MN15-L gives Hf4TaSe8Te2 [P3m1] a DOS within ~0.4 eV of EF of 0.270 states/eV per atom.